Task: estimate the PET-OMat-S (machine-learned potential) result for VRhCo4S8 [R3m].
Answer: K0 100 GPa

Task: estimate the PBEsol result for Rh.
Answer: K0 297 GPa
Measurements on it find a bulk modulus of 271 GPa (fcc).

Q: What does PET-OMAD-S (machine-learned potential) give for Al2InN2P [P3m1]?
A: The K0 is 120 GPa.

Q: What does r²SCAN give for TiHf2O [Cc] (with the lattice vectors of Hf2ZrO)?
A: The K0 is 110 GPa.